First-principles data

Q: What does DFT-r2SCAN give for a neutral Sc monovacancy (VSc) (site 2 of 2) in monoclinic YSc4In3N8 (P2/m, no. 10) (periodic cell with 32 atoms)?
A: The average displacement of first-nearest-neighbor atoms away from the defect site is 0.170 Å and the largest atomic shift in the host crystal is 0.224 Å.

Q: What does WC give for K5LiAs2 (R-3m)?
A: The ΔHf is -0.5 eV per atom.

Q: What does DFT-PBEsol give for the (11-20) surface of CsNaHgF6 (P312) (11.8 Å film)?
A: The valence band maximum below the vacuum level is 7.7 eV.

Task: estimate the PET-MAD-S 1.6 (machine-learned potential) result for a substitutional Hf impurity at the Sc site (HfSc) (3-fold site) in hexagonal Sc3C2Sb (P63/mmc, no. 194) (on 1 of 18 sublattice sites).
Answer: substitution energy -0.9 eV

Task: estimate the r2SCAN+D3(BJ) result for the (110) surface of tetragonal Y2ZrAs3 (I4/mmm, no. 139) (11.3 Å thick).
Answer: electronic DOS in a window of about ±0.2 eV centered on the Fermi energy 0.278 states/eV per atom

Task: estimate the DFT-r2SCAN result for tetragonal Nb3B2 (P4/mbm, no. 127).
Answer: electronic DOS in a window of about ±0.4 eV centered on the Fermi energy 0.290 states/eV per atom

Q: What does DFT-r2SCAN give for monoclinic YbH2O2Cl (P21/m, no. 11)?
A: The shortest interatomic distance is 0.969 Å.

Task: estimate the DFT-PBEsol result for the (100) surface of tetragonal Ga4NPAs2 (I-42m, no. 121) (8.0 Å thick).
Answer: calculated VBM–CBM gap 0.0 eV